{"compound": "Ca₄Zr₃O₁₀ (Ruddlesden-Popper)", "system": "stress-free, space group P21/c", "method": "PBEsol", "remark": "not checked against measurements; the Ruddlesden-Popper cell can't hold tilts that may lower it", "softest optical mode frequency at Γ (34 atoms per cell, LO-TO splitting not included) [1/cm]": 76, "highest optic-mode wavenumber at the Brillouin-zone centre (cell of 34 atoms, LO–TO splitting omitted) [1/cm]": 748}
{"compound": "surface reaction MoOBr_ads → MoO_ads + Br_ads on single-crystal Mo(110)", "method": "optB88-vdW//rev-vdW-DF2", "remark": "the same calculation in rev-vdW-DF2 missed its lab check", "ETS − EIS, with the adsorbed reactant as initial state [eV]": 0.32}
{"compound": "Pt(111) (clean surface)", "system": "reaction Ru(PhEt)(Et-chd) → C16H21Ru* + H* (by C-H scission; Ru(PhEt)(Et-chd) = (1-ethyl-1,4-cyclohexadiene)(ethylbenzene)ruthenium), 1.07 nm² cell", "method": "optB88-vdW//r2SCAN+rVV10", "remark": "not checked against measurements; its electronic state is in doubt", "energy of the adsorbed products relative to the separated reactants, with surface annealing [eV]": -2.79}
{"compound": "clean Si(100)-p(2×2) surface with asymmetric dimers", "system": "C atom (in CH3AlCl; bonded to 3 H and Al) of reacted AlMe2Cl (split into CH3AlCl (on Si) and CH3 (on Si)), coverage 0.85 per nm²", "method": "HSE06 ΔSCF on r2SCAN+rVV10 geometries", "remark": "not checked against measurements; other products may be lower", "C 1s core-electron binding energy shift (ΔCEBE) relative to C attached to 3 H and Al in an isolated (CH3)2AlCl molecule [eV]": -2.09}
{"compound": "aqueous-phase H₂O₂/NH₃ oxidation of the Si–Si bond in a Si(OH)₃-SiH₃ cluster representing silicon", "system": "3 further explicit waters, etchant at 1 mol/L, its parts already together, multistep oxidation", "method": "LC-ωPBE-D3(BJ)/SMD//B3LYP-D4", "remark": "this method missed its lab check; the change with temperature is unreliable", "log10(k_Eyring/s⁻¹) per bond at 80 °C with 1 mol/L pre-associated etchant": -0.3}
{"compound": "reaction Ru(cymene)(chd)(g) + 21 H2(g) → Ru(s) + 16 CH4(g)", "system": "chd: 1,3-cyclohexadiene, cymene: p-cymene", "method": "ωB97M(2) with measured sublimation enthalpies", "remark": "the same calculation in ωB97M-V missed its lab check", "ΔH(298 K) of reaction [eV]": -13.91}
{"compound": "reduced-density amorphous InGaZnO₄ (ρ = 5.24 g cm⁻³)", "system": "O atom (bonded to 2 In, 1 Ga and 1 Zn at 1.86 to 2.53 Å), defect-free, quenched sample 3", "method": "r²SCAN", "remark": "such values missed their lab check; a learned potential made the glass", "nuclear quadrupole coupling constant C_Q of ¹⁷O [MHz]": -3.69, "asymmetry ηQ of the quadrupole coupling tensor": 0.65}
{"compound": "SiH2(NHtBu)2 adsorbed on hydroxylated anatase TiO2(001), with 4.7 terminal OH per nm²", "system": "coverage 0.39 per nm², reacted: its Si on 1 O, rearranged, and in the adsorbate 1 Si-H bond opened and 1 N-H bond formed", "method": "rev-vdW-DF2//r2SCAN+rVV10", "remark": "not checked against measurements; electrons probably enter the slab's conduction band, so it's sensitive to the cell and method; the real surface's reconstruction is left out; other products may be lower", "energy of reactive adsorption from the gas phase, negative for exothermic adsorption [eV]": -1.58}
{"compound": "amorphous In-Ga-Zn oxide (In:Ga:Zn = 2:2:1)", "system": "Ga atom (bonded to 4 O at 1.82 to 1.88 Å) (the higher in coupling of 2 such), defect-free, quenched sample 8", "method": "r2SCAN with semicore states", "remark": "such values missed their lab check; a learned potential made the glass", "gallium-71 quadrupolar coupling C_Q [MHz]": 20.0}
{"compound": "O-adsorbed TiN(100) (θ = 5.6 O/nm², initially adsorbate-free surface)", "system": "removal of one surface atom as NO(g), 0.71 nm² cell", "method": "RPBE//r2SCAN+rVV10", "remark": "not checked against measurements; a rebuilt layer, which a real surface needn't reach; an upper bound", "energy required for removal at the least strongly held site found, any ligands being taken from the surface [eV]": 5.10}
{"compound": "Rh", "space_group": "Fm3̄m, cubic", "system": "O–vacancy complex, vacancies in equilibrium, under 1 bar of O2, if no compound forms", "method": "r2SCAN+rVV10 on rescaled r2SCAN geometries", "remark": "not checked against measurements", "base-10 logarithm of the solid solubility of oxygen at 100 °C in atoms per matrix atom": -22.4, "base-10 logarithm of the solid solubility of oxygen at 400 °C in atoms per matrix atom": -14.1, "base-10 logarithm of the solid solubility of oxygen at 800 °C in atoms per matrix atom": -10.1}
{"compound": "dimerized Si(100) (2×1) with one Si-Cl bond on every dimer atom vs. a-HfO₂ with [OH] = 6.7 nm⁻²", "system": "initial uptake of MoO2Cl2 after the inhibitor (dimethylamino)trimethylsilane (100 Pa; a full layer wherever it stays), precursor at 10 Pa", "method": "transition-state theory on optB88-vdW//r2SCAN+rVV10 (no better than guessing on published processes)", "remark": "r2SCAN+rVV10 missed its lab check on sticking probabilities; first steps on ideal surfaces, not a film's selectivity; one patch of a glass that a learned potential made; the limits are for a further step that takes 1 s or no time; this approach missed its lab check on selectivity", "lower limit on log10 of the uptake rate on Cl-terminated Si normalized to that on HfO₂ at 250 °C": -11.5, "upper limit of the log10 uptake rate ratio, Cl-terminated Si vs. HfO₂, at 250 °C": -4.7}
{"compound": "bare NiSi(010), in the setting Pnma, whose b is the shortest axis", "system": "N atom (bonded to O, and to Si and Ni of the surface) of intact adsorbed NO, coverage 0.89 per nm²", "method": "r2SCAN ΔSCF on r2SCAN+rVV10 geometries", "remark": "its lab check passed, but had no case like this; the thin slab distorts; the surface is metastable, as it has a lower form; at best metastable, as a reacted form is lower", "N 1s binding energy (referenced to the Fermi level, calibrated to one measured line) [eV]": 397.88}
{"compound": "TiI3 adsorbed on Si-terminated TiSi(210) (axes b < c < a)", "method": "RPBE//rev-vdW-DF2", "remark": "the same calculation in rev-vdW-DF2 missed its lab check", "surface binding energy of the adsorbate, Eb (negative if bound) [eV]": -2.11, "energy of formation from Ti(s), HI(g) and H₂(g) [eV]": -4.70}
{"compound": "Ga vacancy with added 2 H near the interface of amorphous SiO2 on amorphous InGaZnO4 (model 2)", "system": "2.4 Å into the amorphous InGaZnO4 from interface 1", "method": "r²SCAN", "remark": "one site in one model; the defect moves or rebonds away from this site; includes a wider rearrangement of the stack; not checked against measurements", "E_bind (>0 if bound) with respect to 2 separate H_i at 5.0 Å inside a-InGaZnO₄, EF at the a-InGaZnO₄ conduction-band minimum [eV]": 2.29}
{"compound": "the aqueous reaction Br2 + InCl2(NH2)(H2O) → NH2Br + InBrCl2(H2O)", "system": "undissociated molecules at 1 mol/L in pure water, no explicit solvent", "method": "ωB97M-V/C-PCM//B3LYP-D4", "remark": "checked against only a few measurements", "reaction free energy at 25 °C [kJ/mol]": 0.0}
{"compound": "the gas-phase dissociative ionization e⁻ + AlH2(nPr) → AlH2 + nPr⁺ (rearranged) + 2 e⁻", "method": "B2GP-PLYP-D3(BJ)//ωB97X-D3(BJ)", "remark": "not checked against measurements", "minimum energy thermochemically required for the reaction at 0 K [eV]": 10.40}
{"compound": "an O vacancy in a stack of amorphous Al2O3 between W(110) electrodes", "system": "8.4 Å from the electrode's outer plane at interface 2, in the amorphous Al2O3, at a site bonded to 3 Al, 8.8×10¹³ per cm²", "method": "HSE06", "remark": "one site in one model; unstable Bader basins", "number of electrons transferred from the defect to the electrode (Bader)": 0.59}
{"compound": "rhombohedral MoS₂", "system": "Mg in an interstitial position, with the pure elements as reservoirs", "method": "HSE06", "remark": "a lower state may be missing; not checked against measurements", "defect formation energy E^f for a mid-gap Fermi level [eV]": -0.12, "defect charge state q (EF at midgap) [e]": 2, "formation energy at the VBM for charge state +2 [eV]": -1.46, "formation energy at the VBM for charge state +1 [eV]": -0.46, "formation energy at the VBM for charge state 0 [eV]": 0.72}
{"compound": "SiH₃SiHSiH₃ adsorbed on the (131) surface of C54-phase TiSi₂ with mixed Si/Ti termination (lattice parameters a < b < c)", "method": "RPBE//rev-vdW-DF2", "remark": "the same calculation in rev-vdW-DF2 missed its lab check", "energy of formation from SiH₄(g) and H₂(g) [eV]": -0.99}
{"compound": "the gas-phase dissociative ionization e⁻ + ReCl5 → ReCl4 + Cl⁺ + 2 e⁻", "method": "PBE0-D3(BJ)//ωB97X-D3(BJ)", "remark": "not checked against measurements", "minimum energy thermochemically required for the reaction at 0 K [eV]": 15.68}
{"compound": "the gas-phase dissociative ionization e⁻ + SbO2Br → SbO2 + Br⁺ + 2 e⁻", "method": "B2GP-PLYP-D3(BJ)//ωB97X-D3(BJ)", "remark": "not checked against measurements", "minimum energy thermochemically required for the reaction at 0 K [eV]": 13.81}
{"compound": "amorphous indium gallium zinc oxide with an atomic ratio of In:Ga:Zn = 10:1:1", "system": "O atom (bonded to 3 In; 3.32 Å from the defect) at an O vacancy holding one H (charge -1; as H on metal; the missing O was bonded to 4 In; nearest metals In at 1.7 Å, In at 1.9 Å, In at 2.2 Å, In at 3.1 Å and In at 3.7 Å)", "method": "r²SCAN", "remark": "such values missed their lab check; a learned potential made the glass; it may ionize in a larger cell; metals trap two of the electrons, and in HSE06 such forms are almost never as stable as charge +1", "nuclear quadrupole coupling constant C_Q of ¹⁷O [MHz]": 4.93, "asymmetry ηQ of the quadrupole coupling tensor": 0.83}
{"compound": "gas-phase reaction W(NH2)6 → W(NH2)5 + NH2", "method": "a collision-limit estimate on PBE0-D3(BJ)", "remark": "not checked against measurements", "upper limit of log10 k∞ (k∞ in s⁻¹) at 200 °C": -3.1, "upper limit of log10 k∞ (k∞ in s⁻¹) at 300 °C": 0.9, "upper limit of log10 k∞ (k∞ in s⁻¹) at 400 °C": 3.8}
{"compound": "polar orthorhombic (Pca21) HfO2 with Ce on 6.25% of the cation sites", "system": "clamped to the polar phase's (001) plane at +2% biaxial strain, in its own lowest orientation, one quasi-random Hf30Ce2O64 cell", "method": "HSE06 on r2SCAN+rVV10 geometries", "remark": "not checked against measurements", "calculated energy band gap (counting any defect levels) [eV]": 3.9}
{"compound": "ordered Ge₀.₂₅Si₀.₇₅", "space_group": "P4̄m2, tetragonal", "system": "substitutional Al impurity at the Si site, an ordered alloy, on the 2g site with 2 Si + 2 Ge neighbours at a mean 2.38 Å", "method": "DD-RSH-CAM", "remark": "may be too deep; this method missed its lab check", "acceptor ionization energy (-/0) [eV]": 0.24, "(-/0) CTL below the CBM [eV]": 0.65}
{"compound": "H/Si(110) surface, H-covered everywhere but the reaction site", "system": "reaction SiH2Cl* + H* → SiH2* + HCl(g) (elimination from an adsorbed fragment; the group's Cl leaves with the other site's H) at two bonded surface atoms (Ge-SiH2Cl and Ge-H), 1.25 nm² cell", "method": "RPBE//r2SCAN+rVV10", "remark": "not checked against measurements; the path's product lies well above the lowest", "ΔE to the non-interacting products (reaction energy) [eV]": 2.25}
{"compound": "β-Si₃N₄", "system": "complex of a substitutional C impurity at the Si site and H in an interstitial position, charge 0, spin 1/2, about Cs symmetry, nucleus: Si with 4 N at 1.72 to 1.77 Å, 2.79 Å from the atom with the most spin, mean of 2 alike", "method": "DD-PBE0 on HSE06 geometries", "remark": "this charge is never the stable one", "site spin magnetisation (Voronoi-cell integration) [electrons]": 0.012}
{"compound": "CuAl₂", "space_group": "I4/mcm, tetragonal", "system": "neutral vacant Al site, rich limits set by the pure elements or spontaneous vacancies, ignoring other compounds", "method": "RPBE on r2SCAN geometries", "remark": "not checked against measurements", "energy of formation at Cu-rich chemical potentials [eV]": 1.07, "energy of formation at Al-rich chemical potentials [eV]": 1.30}
{"compound": "surface reaction CH₃CH(CH)NCH_ads → CH₃CHCH_ads + HCN_ads at the Al/Co-terminated (110) surface of CoAl", "method": "harmonic transition-state theory on rev-vdW-DF2", "remark": "this method missed its lab check on barriers", "log10 of the rate constant of the forward reaction in s⁻¹ at 200 °C": 8.6, "log10 of the rate constant of the forward reaction in s⁻¹ at 300 °C": 9.5, "log10 of the rate constant of the forward reaction in s⁻¹ at 400 °C": 10.1, "log10 kb (s⁻¹ per site, unit coverages) at 300 °C": 1.3}
{"compound": "amorphous In-Ga-Zn oxide (In:Ga:Zn = 3:1:2)", "system": "O atom (neighbours Zn at 2.01 Å (which has 4 O), Zn at 2.04 Å (4 O), In at 2.12 Å (5 O), In at 2.26 Å (6 O); H at 2.17 Å; 2.17 Å from the defect) at interstitial H (charge 0; as H on metal; nearest metals Zn at 1.8 Å, In at 2.3 Å, In at 2.8 Å, Zn at 3.0 Å and Ga at 3.1 Å)", "method": "HSE06 on r2SCAN geometries", "remark": "a learned potential made the glass; the structure isn't a minimum in HSE06; this form is never the stable one in HSE06", "A_iso(¹⁷O) [MHz]": -57.0, "¹⁷O HFC tensor principal value of least magnitude [MHz]": -28.0, "intermediate-magnitude principal value of the ¹⁷O hyperfine tensor [MHz]": -29.0, "principal value of A(¹⁷O) with the largest magnitude [MHz]": -113}
{"compound": "the gas-phase dissociative electron attachment e⁻ + IrO2Br2 → IrO2Br⁻ + Br", "method": "ωB97M-V//ωB97X-D3(BJ)", "remark": "not checked against measurements", "minimum energy thermochemically required for the reaction at 0 K [eV]": -1.94}